Simulation summary

* Rb3Sc3HfSe8 (space group No. 166): r²SCAN+rVV10 rms thermal displacement of Se atoms parallel to c at 298 K 0.097 Å, 298 K rms displacement ⟨u_⊥c²⟩^(1/2) of selenium atoms 0.092 Å
* ZnInGaTe4 (space group No. 82): r²SCAN+rVV10 rms thermal displacement of Te atoms parallel to c at 298 K 0.116 Å, 298 K rms displacement ⟨u_⊥c²⟩^(1/2) of tellurium atoms 0.117 Å
* CoTiO3 (space group R-3): r²SCAN+U rms thermal displacement of Co atoms parallel to c at 298 K 0.074 Å, 298 K rms displacement ⟨u_⊥c²⟩^(1/2) of cobalt atoms 0.067 Å, rms thermal displacement of Ti atoms parallel to c at 298 K 0.064 Å, 298 K rms displacement ⟨u_⊥c²⟩^(1/2) of titanium atoms 0.064 Å, rms thermal displacement of O atoms parallel to c at 298 K 0.077 Å, 298 K rms displacement ⟨u_⊥c²⟩^(1/2) of oxygen atoms 0.071 Å
* Al4SnS7 (space group Pc): DFT-r2SCAN root mean square displacement (RMSD) of S along the crystallographic a axis at 298 K 0.124 Å, rms vibrational amplitude of S in the b direction at 298 K 0.110 Å, rms thermal displacement of S atoms parallel to c at 298 K 0.112 Å
* Mg3MnO4 (space group No. 47): r²SCAN+U root mean square displacement (RMSD) of Mg along the crystallographic a axis at 298 K 0.066 Å, rms vibrational amplitude of Mg in the b direction at 298 K 0.068 Å, rms thermal displacement of Mg atoms parallel to c at 298 K 0.066 Å, root mean square displacement (RMSD) of Mn along the crystallographic a axis at 298 K 0.070 Å, rms vibrational amplitude of Mn in the b direction at 298 K 0.061 Å, rms thermal displacement of Mn atoms parallel to c at 298 K 0.066 Å
* CaLa2Te4 (space group I-42d): r²SCAN+rVV10 rms thermal displacement of Ca atoms parallel to c at 298 K 0.169 Å, 298 K rms displacement ⟨u_⊥c²⟩^(1/2) of calcium atoms 0.110 Å, rms thermal displacement of La atoms parallel to c at 298 K 0.096 Å, 298 K rms displacement ⟨u_⊥c²⟩^(1/2) of lanthanum atoms 0.100 Å, rms thermal displacement of Te atoms parallel to c at 298 K 0.102 Å, 298 K rms displacement ⟨u_⊥c²⟩^(1/2) of tellurium atoms 0.099 Å
* Ba2Ca2Sb2O (space group I4/mmm): r²SCAN+rVV10 rms thermal displacement of Ba atoms parallel to c at 298 K 0.109 Å, 298 K rms displacement ⟨u_⊥c²⟩^(1/2) of barium atoms 0.097 Å, rms thermal displacement of Ca atoms parallel to c at 298 K 0.099 Å, 298 K rms displacement ⟨u_⊥c²⟩^(1/2) of calcium atoms 0.097 Å, rms thermal displacement of Sb atoms parallel to c at 298 K 0.095 Å, 298 K rms displacement ⟨u_⊥c²⟩^(1/2) of antimony atoms 0.091 Å
* Ba2HfZrN4 (space group No. 99): DFT-r2SCAN rms thermal displacement of N atoms parallel to c at 298 K 0.094 Å, 298 K rms displacement ⟨u_⊥c²⟩^(1/2) of nitrogen atoms 0.092 Å